r2SCAN run on fluorite CaF2, defect pair of O on the F site and O on the F site (O_{F}–O_{F}), charge 0, atom: Ca with 2 O at 2.25 to 2.26 Å and 6 F at 2.30 to 2.38 Å, 2.3 Å from the defect finished: Bader charge of Ca (ground state) = 1.65 e, change in the Bader charge of Ca (from the perfect crystal) = -0.04 e